Simulation summary

formula & symmetry & theory & result \\
\hline
AgAlBr3Cl & P1 & r²SCAN+rVV10 & d$_{NN}$(Al–Cl) 2.15 Å; d$_{NN}$(Al–Br) 2.31 Å; d$_{NN}$(Ag–Cl) 2.62 Å \\
Ti$_{2}$WRh & No. 123 & r2SCAN meta-GGA & d$_{NN}$(Ti–Rh) 2.71 Å; d$_{NN}$(Ti–W) 2.71 Å \\
La2AgAu4Ge3 & P-4m2 & r2SCAN meta-GGA & d$_{NN}$(Au–Ge) 2.47 Å; d$_{NN}$(Ag–Au) 2.67 Å; d$_{NN}$(La–Ge) 3.38 Å \\
Ca$_{2}$Sc$_{2}$Ge$_{2}$O & No. 139 & r2SCAN meta-GGA & d$_{NN}$(Sc–O) 2.16 Å; d$_{NN}$(Ca–O) 2.66 Å; d$_{NN}$(Sc–Ge) 2.90 Å \\
ScZrAl$_{2}$ & No. 65 & r2SCAN meta-GGA & d$_{NN}$(Sc–Al) 3.00 Å; d$_{NN}$(Zr–Al) 3.00 Å \\
Ag$_{2}$V$_{2}$O$_{7}$ & No. 43 & r2SCAN meta-GGA & d$_{NN}$(V–O) 1.67 Å; d$_{NN}$(Ag–O) 2.11 Å \\
Ba$_{6}$Ag$_{2}$P & No. 14 & r2SCAN meta-GGA & d$_{NN}$(Ba–P) 3.12 Å; d$_{NN}$(Ba–Ag) 3.43 Å \\
MgRhIr$_{2}$ & No. 44 & r2SCAN meta-GGA & d$_{NN}$(Mg–Ir) 2.67 Å; d$_{NN}$(Mg–Rh) 2.67 Å \\